Sc2BiAlO6 (space group R3, no. 146) by MACE-MPA-0 (machine-learned potential) -> volume 12.0 Å³/atom
CsKBr2 (space group P-3m1, no. 164), +1.5% biaxial strain in the (0001) plane by r2SCAN -> volume 42.8 Å³/atom